DFT results

compound	space group	system	functional	result	experiment
ScBiS3	R3c	under uniaxial strain of +0.8% in the [1-100] direction	mTASK	calculated smallest direct gap 2.707 eV	-
scandium(III) selenide	R-3c	-	HSE06	calculated smallest direct gap 2.145 eV; hole mass (harmonic mean over directions) 0.320 m_e; shear modulus (Hill average) 32.60 GPa; Young's modulus (Hill average) 84.95 GPa; elastic constant C11 109.0 GPa; elastic constant C12 51.21 GPa	Sc2Se3 (Fddd): band gap = 2.13 eV